Calculated properties

[PET-OMat-S (machine-learned potential)] Ca4Fe4P4C3N in I4mm: cell volume per atom = 14.2 Å3/atom
[DFT-r2SCAN] RuRh2Pd in R-3m: cell volume per atom = 14.0 Å3/atom
[DFT-PBEsol] KNa2YBr3Cl3 in P1: cell volume per atom = 30.1 Å3/atom
[DFT-r2SCAN] ScCuAg4 in R3m: cell volume per atom = 17.4 Å3/atom
[MACE-MPA-0 (machine-learned potential)] Lu6In2S11O in P1: cell volume per atom = 23.2 Å3/atom
[PET-OMat-S (machine-learned potential)] Ca3ScNBiSb in C2/c: cell volume per atom = 25.0 Å3/atom
[CHGNet 0.3.0 (machine-learned potential)] Cu2AgNi3O6 in C2/m: cell volume per atom = 11.3 Å3/atom
[DFT-PBEsol] Ba3SiS4O in R3m: cell volume per atom = 27.4 Å3/atom
[DFT-HSE06] Pb6STe2Se3 in C2/m: cell volume per atom = 30.5 Å3/atom
[DFT-HSE06] TaTi2WMo2 in P4/mmm: cell volume per atom = 16.0 Å3/atom
[PET-OMAD-S (machine-learned potential)] TaSi2C3 in I-4m2: cell volume per atom = 11.6 Å3/atom
[DFT-PBEsol] Ta4FeZn in P4/mcc: cell volume per atom = 15.9 Å3/atom
[PET-OMat-S (machine-learned potential)] Hf2CoSn in P2_1/m: cell volume per atom = 19.5 Å3/atom
[MACE-MPA-0 (machine-learned potential)] In2TiFCl4 in P4/mmm: cell volume per atom = 26.8 Å3/atom
[DFT-r2SCAN] BaMg2O3 in Immm: cell volume per atom = 13.2 Å3/atom
[DFT-r2SCAN] HgGeSe in P2_1/m (remark: doubtful: it relaxed to a cell whose proportions differ from the given one's by over 8%): cell volume per atom = 26.3 Å3/atom